{"compound": "overlayer of NO on Al-terminated Ni2Al3(10-11)", "system": "cell cross-section 1.21 nm^2", "method": "RPBE//rev-vdW-DF2", "remark": "not checked against measurements", "average chemisorption or physisorption energy per adsorbate at 0.8 per nm², negative if bound [eV]": -3.33, "average chemisorption or physisorption energy per adsorbate at 4.1 per nm², negative if bound [eV]": -3.21, "average chemisorption or physisorption energy per adsorbate at 9.1 per nm², negative if bound [eV]": -2.68}